Calculated properties

1. Co2NiGe (space group Fm-3m): PET-OMat-S (machine-learned potential) E_f -0.09 eV atom⁻¹
2. InGa3O6 (space group R3): r²SCAN+D4 (remark: doubtful: it includes the strain energy of another functional's geometry) E_f -2.03 eV atom⁻¹
3. Si2CGe (space group Cm, monoclinic): PET-OMat-S (machine-learned potential) E_f 0.29 eV atom⁻¹
4. ordered Cd0.5Zn0.5PS3 (space group C2, monoclinic): rev-vdW-DF2 (remark: doubtful: it includes the strain energy of another functional's geometry) E_f -0.51 eV atom⁻¹
5. GaSc2N3 (space group P-3m1): PET-OMAD-S (machine-learned potential) E_f -1.44 eV atom⁻¹
6. ordered Hf0.5Zr0.5O2 (space group Pmmn, orthorhombic): DFT-PBE (remark: doubtful: it includes the strain energy of another functional's geometry) E_f -3.48 eV atom⁻¹
7. ordered MoS0.75Te1.25 (space group Pm, monoclinic): PET-OMat-S (machine-learned potential) (remark: doubtful: it includes the strain energy of another functional's geometry) E_f -0.48 eV atom⁻¹
8. ordered Sc0.6Al0.4N (space group Immm, orthorhombic): DFT (r2SCAN) (remark: doubtful: it includes the strain energy of another functional's geometry) E_f -1.83 eV atom⁻¹
9. CsRb3IrCuC4 (space group P3m1, trigonal): DFT-PBE (remark: doubtful: it includes the strain energy of another functional's geometry) E_f 0.15 eV atom⁻¹
10. ordered EuPtAl2.5Ga0.5 (space group Amm2, orthorhombic): DFT-PBEsol E_f -0.79 eV atom⁻¹
11. CdSnAsP (space group I212121): PBE+D3 E_f -0.15 eV atom⁻¹
12. InGaAlN3 (space group P21, monoclinic): PET-OMat-S (machine-learned potential) E_f -0.64 eV atom⁻¹
13. WSSe (space group Pm, monoclinic): r²SCAN+D3(BJ)-ATM E_f -0.80 eV atom⁻¹
14. TaNb2W3C5 (space group Cm, monoclinic): DFT-PBEsol E_f -0.32 eV atom⁻¹
15. Ir4Ni3PdGe3Si5 (space group Pm, monoclinic): PET-OMat-S (machine-learned potential) E_f -0.49 eV atom⁻¹
16. Ag2CuSn (space group P21/m): DFT-PBEsol E_f 0.00 eV atom⁻¹